Within ωB97M-V//r²SCAN+rVV10, a full inhibitor layer of phenol (bound by phenol → C6H5O* + H*, opening a bond of the surface) on amorphous Si3N4 with 4.3 NH2 and 4.3 NH per nm² (1.16 nm² cell, 1.7 molecules per nm²) (remark: r2SCAN+rVV10 missed its lab check on layers' densities and losses; one patch of a glass that a learned potential made; sensitive to the site; the slab has a lower form) is found to have a mean reaction energy per molecule of -1.90 eV and a reaction energy of putting back the most weakly held molecule of -1.88 eV.
A full inhibitor layer of methoxytrimethylsilane (bound by SiMe3(OMe) → SiC4H11O* + ½ H2) on clean Cu(111) (1.48 nm² supercell, coverage of 2.7 molecules/nm²) was studied in rev-vdW-DF2//r²SCAN+rVV10 (remark: r2SCAN+rVV10 missed its lab check on layers' densities and losses; the full layer is bonded otherwise than a lone molecule; the full layer is unfavourable at 200 °C and 100 Pa; this layer may not form), where its mean reaction energy per molecule equals 0.22 eV and its reaction energy of putting back the most weakly held molecule equals 0.22 eV.
A full inhibitor layer of acetylacetone (enol) (bound by Hacac + OH* → C5H7O2* + H2O) on hydroxylated (1̄11) surface of monoclinic ZrO₂, with 4.5 bridging OH groups per nm² (1.33 nm² supercell, coverage of 3.0 molecules/nm²) was studied in r²SCAN+rVV10 (remark: this method missed its lab check on layers' densities and losses), where its mean reaction energy per molecule equals -0.85 eV and its reaction energy of putting back the most weakly held molecule equals -0.53 eV.
A full inhibitor layer of acetic acid (bound by AcOH + H* → C2H3O2* + H2) on H-passivated Si(100)-2×1 with each dimer atom bonded to one H (1.18 nm² supercell, coverage of 6.8 molecules/nm²) was studied in HSE06-D3(BJ)//r²SCAN+rVV10 (remark: r2SCAN+rVV10 missed its lab check on layers' densities and losses; this layer may not form), where its mean reaction energy per molecule equals -0.60 eV and its reaction energy of putting back the most weakly held molecule equals -0.55 eV.
A full inhibitor layer of 3-hexyne (bound by hexyne + H* → C6H11*) on amorphous MoO3 with 4.1 OH per nm² (a model of molybdenum's native oxide) (1.46 nm² cell, 2.7 molecules per nm²) was studied in optB88-vdW//r²SCAN+rVV10 (remark: r2SCAN+rVV10 missed its lab check on layers' densities and losses; one patch of a glass that a learned potential made), where its mean reaction energy per molecule equals -1.85 eV and its reaction energy of putting back the most weakly held molecule equals -1.76 eV.
Within r²SCAN+rVV10, a full inhibitor layer of dichlorodimethylsilane (bound by SiMe2Cl2 → SiC2H5Cl2* + ½ H2) on bare Ru(0001) (1.57 nm² cell, 2.5 molecules per nm²) (remark: this method missed its lab check on layers' densities and losses; a denser layer of further products may form; a molecule has in effect broken) is found to have a mean reaction energy per molecule of -0.97 eV and a reaction energy of putting back the most weakly held molecule of -0.75 eV.
A full inhibitor layer of p-toluidine (bound by toluidine → C7H8N* + ½ H2) on bare Mo(110) (1.54 nm² cell, 2.0 molecules per nm²) was studied in RPBE//r²SCAN+rVV10 (remark: r2SCAN+rVV10 missed its lab check on layers' densities and losses), where its mean reaction energy per molecule equals -0.55 eV and its reaction energy of putting back the most weakly held molecule equals 0.28 eV.
A full inhibitor layer of butanoic acid (bound by nPrCOOH → C4H7O* + O* + ½ H2) on clean W(110) (1.48 nm² supercell, coverage of 4.0 molecules/nm²) was studied in rev-vdW-DF2//r²SCAN+rVV10 (remark: r2SCAN+rVV10 missed its lab check on layers' densities and losses; the first product reacted further), where its mean reaction energy per molecule equals -3.40 eV and its reaction energy of putting back the most weakly held molecule equals -2.55 eV.
Within rev-vdW-DF2//r²SCAN+rVV10, a full inhibitor layer of trimethoxy(propyl)silane (bound by Si(nPr)(OMe)3 → SiC5H13O2* + CH3O*) on clean TiN(100) surface (1.78 nm² supercell, coverage of 1.7 molecules/nm²) (remark: r2SCAN+rVV10 missed its lab check on layers' densities and losses; its electronic state is in doubt) is found to have a mean reaction energy per molecule of -1.53 eV and a reaction energy of putting back the most weakly held molecule of -1.38 eV.
A full inhibitor layer of butyltrihydroxysilane (bound by Si(nBu)(OH)3 + OH* → SiC4H11O3* + H2O) on a-HfO₂ (6.7 OH/nm²) (1.19 nm² supercell, coverage of 4.2 molecules/nm²) was studied in HSE06-D3(BJ)//r²SCAN+rVV10 (remark: r2SCAN+rVV10 missed its lab check on layers' densities and losses; one patch of a glass that a learned potential made; sensitive to the site; some protons have moved), where its mean reaction energy per molecule equals -1.17 eV and its reaction energy of putting back the most weakly held molecule equals -0.60 eV.
A full inhibitor layer of butylphosphonic acid (bound by BuPO3H2 + OH* → PC4H10O3* + H2O) on a-SiO₂ (4.1 OH/nm²) (1.45 nm² supercell, coverage of 3.4 molecules/nm²) was studied in rev-vdW-DF2//r²SCAN+rVV10 (remark: r2SCAN+rVV10 missed its lab check on layers' densities and losses; one patch of a glass that a learned potential made; the reference surface relaxed to a lower form; the slab has a lower form), where its mean reaction energy per molecule equals -0.66 eV and its reaction energy of putting back the most weakly held molecule equals -0.59 eV.
Within optB88-vdW//r²SCAN+rVV10, a full inhibitor layer of (diethylamino)trimethylsilane (bound by SiMe3(NEt2) + H* → SiC3H9* + C4H11N) on a-Al₂O₃ (7.2 OH/nm²) (1.11 nm² supercell, coverage of 2.7 molecules/nm²) (remark: r2SCAN+rVV10 missed its lab check on layers' densities and losses; one patch of a glass that a learned potential made; the slab has a lower form; this layer may not form) is found to have a mean reaction energy per molecule of -1.16 eV and a reaction energy of putting back the most weakly held molecule of -1.10 eV.
Within ωB97M-V//r²SCAN+rVV10, a full inhibitor layer of butanethiol (bound by BuSH + OH* → C4H9S* + H2O) on a-Ta₂O₅ (4.7 OH/nm²) (1.27 nm² supercell, coverage of 3.1 molecules/nm²) (remark: r2SCAN+rVV10 missed its lab check on layers' densities and losses; one patch of a glass that a learned potential made; the full layer is unfavourable at 200 °C and 100 Pa; the slab has a lower form) is found to have a mean reaction energy per molecule of -0.03 eV and a reaction energy of putting back the most weakly held molecule of -0.13 eV.